| Crystal | Symmetry | Case | Functional | Remark | Result |
|---|---|---|---|---|---|
| chalcopyrite CuBS$_2$ | - | point defect Al$_\text{B}$, substitution level 1/10 | r2SCAN | - | lattice constant a 5.014 Å; lattice constant c 9.209 Å; mean distance from the doped site to its 4 nearest neighbours 2.218 Å; change in volume per atom 2.912 % |
| Ru$_7$Ti$_5$ | P-3m1 | - | r2SCAN | - | lattice constant a 5.155 Å; lattice constant c 7.961 Å; density 8.582 g/cm³; mean distance to the nearest neighbour 2.602 Å; mean distance from Ti to its 6 nearest neighbours 2.820 Å |
| rock-salt cadmium(II) sulfide | - | vanadium incorporated on the Cd sublattice, doped with 12.5% vanadium | r2SCAN | - | lattice constant a 5.413 Å; mean distance from the doped site to its 6 nearest neighbours 2.635 Å; change in volume per atom -2.183 % |
| Ca2W2N5 | C2/m | - | r2SCAN | - | lattice constant a 12.33 Å; lattice constant b 3.690 Å; lattice constant c 5.836 Å; density 6.574 g/cm³; mean distance to the nearest neighbour 1.968 Å; β of the conventional cell 99.96 ° |
| Ga$_3$AgSr$_2$Ge$_4$ | C222 | - | r2SCAN | doubtful: the k-mesh, or the interpolation on it, may be too coarse | lattice constant a 6.474 Å; lattice constant b 6.577 Å |
| ordered Hf$_{0.5}$Ti$_{3.5}$CN | Pmm2 | - | r2SCAN | - | lattice constant a 3.109 Å; lattice constant b 7.032 Å; lattice constant c 7.182 Å |
| Cd$_2$MgSTe$_2$ | Cm | point defect Hg$_\text{Cd}$ (site 3 of 4), substitution level 1/12 | HSE06 | - | lattice constant a 16.40 Å; lattice constant b 4.465 Å; lattice constant c 10.62 Å; mean distance from the doped site to its 4 nearest neighbours 2.809 Å; change in volume per atom 0.006 % |
| Sn3Ge5S3Te5 | Pm | - | r2SCAN+rVV10 | - | lattice constant a 8.801 Å; lattice constant b 4.108 Å; lattice constant c 11.99 Å; β of the conventional cell 98.41 ° |
| InNi$_5$V | P4/mmm | point defect Mn$_\text{Ni}$ (10-fold site), substitution level 1/20 | r2SCAN | - | lattice constant a 3.515 Å; lattice constant c 7.427 Å; mean distance from the doped site to its 10 nearest neighbours 2.574 Å; change in volume per atom 1.250 % |
| AlPt$_6$Mg$_5$ | Immm | point defect Au$_\text{Pt}$ (13-fold site), substitution level 1/12 | r2SCAN | - | lattice constant a 4.177 Å; lattice constant b 7.113 Å; lattice constant c 12.41 Å; mean distance from the doped site to its 13 nearest neighbours 2.863 Å; change in volume per atom 0.963 % |
| ordered CuGaSe$_{1.5}$Te$_{0.5}$ | C2 | point defect Zn$_\text{Ga}$, substitution level 1/8 | r2SCAN | - | lattice constant a 12.68 Å; lattice constant b 5.687 Å; lattice constant c 5.706 Å; mean distance from the doped site to its 4 nearest neighbours 2.491 Å; change in volume per atom -0.262 % |
| perovskite zinc metagermanate | Pnma | point defect Mo$_\text{Ge}$, substitution level 1/8 | HSE06 | - | lattice constant a 5.100 Å; lattice constant b 7.371 Å; lattice constant c 5.016 Å; mean distance from the doped site to its 6 nearest neighbours 2.005 Å; change in volume per atom 1.978 % |